Computed values

Crystal & Symmetry & Functional & Result \\
\hline
SrAg$_{3}$Zn & P6$_{3}$/mmc & r2SCAN meta-GGA & nearest neighbours (Ag–Zn) 2.64 Å; nearest neighbours (Sr–Ag) 3.31 Å \\
CsRbNpF6 & P-31c & r2SCAN meta-GGA & nearest neighbours (Np–F) 2.17 Å; nearest neighbours (Rb–F) 2.82 Å; nearest neighbours (Cs–F) 3.02 Å \\
Cr4ZnGaC2 & P-6m2 & r2SCAN meta-GGA & nearest neighbours (Cr–C) 2.00 Å; nearest neighbours (Cr–Ga) 2.70 Å; nearest neighbours (Cr–Zn) 2.74 Å \\
Cr6GaAs & R-3 & r2SCAN meta-GGA & nearest neighbours (Cr–Cr) 2.44 Å; nearest neighbours (Cr–As) 2.63 Å; nearest neighbours (Cr–Ga) 2.63 Å \\
Ca$_{2}$RhCuSn$_{4}$ & Amm2 & r2SCAN meta-GGA & nearest neighbours (Rh–Sn) 2.73 Å; nearest neighbours (Cu–Sn) 2.74 Å; nearest neighbours (Ca–Rh) 3.06 Å; nearest neighbours (Ca–Cu) 3.09 Å \\
Ni$_{5}$AgZn$_{6}$ & Cmmm & r2SCAN meta-GGA & nearest neighbours (Ni–Zn) 2.47 Å; nearest neighbours (Ag–Zn) 2.62 Å \\
Ta$_{2}$WTe$_{2}$Se$_{4}$ & P3m1 & r2SCAN+rVV10 & nearest neighbours (Ta–Se) 2.60 Å; nearest neighbours (W–Te) 2.71 Å \\
Tl$_{2}$HgSnI$_{4}$ & C2/m & r2SCAN+rVV10 & nearest neighbours (Sn–I) 3.13 Å; nearest neighbours (Tl–I) 3.38 Å; nearest neighbours (Tl–Hg) 3.46 Å \\
Fr2(HF2)F2 & P4/mmm & r2SCAN meta-GGA & nearest neighbours (H–F) 1.13 Å; nearest neighbours (F–F) 1.98 Å; nearest neighbours (Fr–F) 3.00 Å \\
AlCrTiO$_{6}$ & P4$_{2}$nm & r2SCAN+U & nearest neighbours (Cr–O) 1.83 Å; nearest neighbours (Al–O) 1.88 Å; nearest neighbours (Ti–O) 1.88 Å \\
AgBi$_{2}$SnS$_{5}$ & Cmc2$_{1}$ & r2SCAN+rVV10 & nearest neighbours (Ag–S) 2.44 Å; nearest neighbours (Sn–S) 2.55 Å; nearest neighbours (Bi–S) 2.66 Å \\
C$_{18}$H$_{14}$Cl$_{2}$N$_{2}$O$_{2}$ & P$\bar{1}$ & r2SCAN+rVV10 & nearest neighbours (H–O) 0.98 Å; nearest neighbours (H–N) 1.04 Å; nearest neighbours (C–H) 1.08 Å; nearest neighbours (C–O) 1.23 Å; nearest neighbours (C–N) 1.32 Å; nearest neighbours (C–C) 1.38 Å \\
La2Ni3PdSi4 & P-4m2 & r2SCAN meta-GGA & nearest neighbours (Ni–Si) 2.36 Å; nearest neighbours (Pd–Si) 2.43 Å; nearest neighbours (La–Si) 3.14 Å \\
Zr$_{2}$CBi & P6$_{3}$/mmc & r2SCAN meta-GGA & nearest neighbours (Zr–C) 2.34 Å; nearest neighbours (Zr–Bi) 3.13 Å \\
Ca$_{2}$AsN$_{3}$ & Cmce & r2SCAN meta-GGA & nearest neighbours (As–N) 1.77 Å; nearest neighbours (Ca–N) 2.38 Å \\
ScZrNiZn & F-43m & r2SCAN meta-GGA & nearest neighbours (Sc–Zn) 2.82 Å; nearest neighbours (Zr–Ni) 2.82 Å \\